β-Ga2O3 [C2/m], Cl on O's site next to Mg on Ga's site, charge +1, spin 1/2, on the O site with 3 Ga at a mean 1.91 Å and the Ga site with 6 O at a mean 2.00 Å, about C1 symmetry, nucleus: O with 3 Ga at 1.85 to 1.93 Å, 2.74 Å from the atom with the most spin
functional: DD-PBE0 on HSE06 geometries
isotropic ¹⁷O hyperfine constant A_iso: -5.47 MHz
¹⁷O dipolar hyperfine coupling T (A∥ = a_iso + 2T): -5.84 MHz
e²qQ/h for ¹⁷O: 6.68 MHz
net spin within the atom's Voronoi cell: 0.030 electrons

amorphous In-Ga oxide (In:Ga = 3:1), Ga atom (bonded to 4 O at 1.83 to 1.93 Å), defect-free, quenched sample 7
functional: HSE06 on r2SCAN geometries
remark: such values missed their lab check; a learned potential made the glass; the sign means little, as η is near 1
⁷¹Ga quadrupole coupling C_Q (eQV_zz/h): -17.9 MHz

diffusion of the Si self-interstitial along the coincidence interface of tetragonal MoSi2(110) with Si-terminated 3C-SiC(111), matched at 4:9 surface cells, rotated by 0.1°, SiC strained by -2% and -2.3%
functional: r2SCAN
remark: this method missed its lab check; an idealized interface
migration barrier in the easiest direction minus the bulk's, plus the segregation energy: -2.20 eV

wurtzite GaN, boron on the gallium site next to a gallium vacancy defect (B_{Ga}–Vac_{Ga}), charge -2, C1 symmetry, local vibrational mode: the 4th highest of 5 found about its light atoms, in a phonon gap
functional: r2SCAN
remark: the defect has a further local mode, which wasn't calculated
fractional contribution of the defect's boron atom to the kinetic energy of the mode: 0.23
fraction of the mode's kinetic energy on one N atom 1.59 Å from the defect B atom: 0.22
fraction of the mode's kinetic energy on one N atom 1.67 Å from the defect B atom: 0.14
fraction of the mode's kinetic energy on one N atom 1.65 Å from the defect B atom: 0.11
fraction of the mode's kinetic energy on one N atom 1.66 Å from the defect B atom: 0.10
tilt of the defect B atom's oscillation direction away from the c-axis: 39 degrees